First-principles data

compound, case, theory, remark, infrared intensity per cell for polarization perpendicular to the surface [km/mol]
"SiO2(101) (α-cristobalite, 4.9 single silanols/nm²)", "band of the Si-O stretch of OH bonded to Si (the lower in wavenumber of 2 such; one mode per cell) at the reacting site after the step O-SiMe3* + ZnEt2 → O-ZnEt* + SiMe3Et (earlier: SiMe3(NMe2) binds at O-H and loses NMe2 as HNMe2), simulation cell of 1.6 nm²", rev-vdW-DF2, not checked against measurements; the product may have lower forms, 85